Computed values

| Compound | Theory | Free energy of grain boundary segregation [eV] | Segregation energy at the most favorable site [eV] | Volume increase per atom of solute in solid solution [Å^3] |
|---|---|---|---|---|
| K impurity in Mo at T = 400 K | r2SCAN | -2.290 | -2.645 | 6.339 |
| In dissolved in Co (hcp) at 600 K | r2SCAN | -0.506 | -0.638 | 9.408 |
| H impurity in Pd at T = 550 K | r2SCAN | -0.085 | -0.282 | 3.888 |
| Cu impurity in Ag at T = 700 K | r2SCAN | -0.196 | -0.310 | -5.383 |
| Tl in Cu at 650 K | r2SCAN | -0.710 | -1.126 | 12.221 |
| Pt impurity in Ti at T = 750 K | r2SCAN | -0.352 | -0.538 | -4.890 |
| H impurity in W at T = 700 K | r2SCAN | -0.989 | -1.198 | 2.796 |
| W impurity in Mo at T = 900 K | r2SCAN | -0.022 | -0.041 | 0.268 |
| Au dissolved in Co (hcp) at 650 K | r2SCAN | -0.318 | -0.423 | 7.793 |
| Ca impurity in Al at T = 550 K | r2SCAN | -1.154 | -1.441 | 17.385 |
| Ru impurity in Ag at T = 450 K | r2SCAN | -0.042 | -0.045 | -2.794 |
| Rh impurity in Mo at T = 400 K | r2SCAN | -1.289 | -1.750 | -1.687 |
| Sr impurity in Cu at T = 700 K | r2SCAN | -1.952 | -2.325 | 20.600 |
| Sn impurity in Rh at T = 400 K | r2SCAN | -0.482 | -0.615 | 5.437 |
| Cu in Mo at 400 K | r2SCAN | -1.000 | -1.383 | -3.151 |
| Bi impurity in W at T = 600 K | r2SCAN | -2.478 | -2.946 | 6.495 |
| Si dissolved in Co (hcp) at 850 K | r2SCAN | -0.260 | -0.165 | 0.258 |
| Re impurity in Ti at T = 750 K | r2SCAN | -0.754 | -0.812 | -4.206 |
| I impurity in Ag at T = 850 K | r2SCAN | -0.613 | -0.850 | 17.072 |
| Ru impurity in Co at T = 400 K | r2SCAN | -0.360 | -0.666 | 4.361 |
| Zn impurity in W at T = 750 K | r2SCAN | -0.868 | -1.119 | -1.717 |
| Mg impurity in Ag at T = 750 K | r2SCAN | -0.078 | -0.066 | 0.629 |
| N impurity in Ag at T = 400 K | r2SCAN | -0.330 | -0.578 | 11.376 |
| Cu dissolved in Co (hcp) at 600 K | r2SCAN | -0.016 | -0.033 | 1.221 |
| Al dissolved in Co (hcp) at 800 K | r2SCAN | -0.147 | -0.228 | 2.533 |
| Y impurity in Au at T = 900 K | r2SCAN | -0.360 | -0.602 | 8.542 |
| Nb impurity in Co at T = 650 K | r2SCAN | -0.657 | -1.215 | 6.907 |